{"formula": "the Σ13 (510)[001] symmetric tilt grain boundary in fcc Rh", "xc": "PBEsol", "remark": "not checked against measurements", "ideal work of separation [J/m^2]": 4.23}
{"formula": "metal-to-metal interface of bcc Mo(110) with an interfacial O dose of 3.6 × 10¹⁴ at/cm²", "case": "listed from the bottom up, close-packed rows parallel", "xc": "RPBE", "remark": "the same calculation in r2SCAN missed its lab check; an idealized interface", "W_sep (weakest cleavage plane) [J/m^2]": 3.79}
{"formula": "(213̄1) twin boundary in hcp rhenium", "xc": "PBEsol", "remark": "not checked against measurements", "ideal work of separation [J/m^2]": 5.72}
{"formula": "C11b-MoSi₂(110)/Cl (7.1 nm⁻²)/C11b-MoSi₂(110) stack", "case": "listed from the bottom up, close-packed rows parallel", "xc": "RPBE", "remark": "the same calculation in r2SCAN missed its lab check; an idealized interface; a small or negative work is unsure", "W_sep (weakest cleavage plane) [J/m^2]": 0.14}
{"formula": "fcc Ir Σ9 (552)/(1̄1̄2) [11̄0] asymmetric tilt GB", "xc": "PBEsol", "remark": "not checked against measurements; the cut leaves faces that lie above the crystal's plain ones", "ideal work of separation [J/m^2]": 5.07}
{"formula": "Σ99(771)[11̄0] symmetric tilt CSL boundary in face-centred cubic Ag", "xc": "PBEsol", "remark": "not checked against measurements; a lower structure may exist; may depend on the cell's size", "ideal work of separation [J/m^2]": 1.99}
{"formula": "C54-TiSi₂(001)/C54-TiSi₂(001) interface containing C at an areal density of 6.8 × 10¹⁴ atoms/cm²", "case": "listed from the bottom up, close-packed rows parallel, with a the shortest axis and c the longest", "xc": "RPBE", "remark": "the same calculation in r2SCAN missed its lab check; an idealized interface; a lower structure may exist", "W_sep (weakest cleavage plane) [J/m^2]": 1.69}
{"formula": "the Σ55 (9-52)[11-2] symmetric tilt grain boundary in bcc W", "xc": "r2SCAN", "remark": "not checked against measurements", "ideal work of separation [J/m^2]": 5.03}
{"formula": "the Σ5 (310)[001] symmetric tilt grain boundary in fcc Al", "xc": "PBEsol", "remark": "not checked against measurements", "ideal work of separation [J/m^2]": 1.85}
{"formula": "junction of two fcc Cu(111) electrodes with 7.5 Si atoms per nm² between them", "case": "listed from the bottom up, close-packed rows parallel, the two leads twinned", "xc": "r2SCAN", "remark": "this method missed its lab check; an idealized interface; the parted faces rebuild; a lower structure may exist", "W_sep (weakest cleavage plane) [J/m^2]": 2.47}
{"formula": "the Σ3 (112)[1-10] symmetric tilt grain boundary in diamond-cubic Si", "xc": "PBEsol", "remark": "not checked against measurements; a lower structure may exist", "ideal work of separation [J/m^2]": 2.73}
{"formula": "the (31-43) twin boundary in WC-type WC", "xc": "r2SCAN", "remark": "not checked against measurements", "ideal work of separation [J/m^2]": 5.02}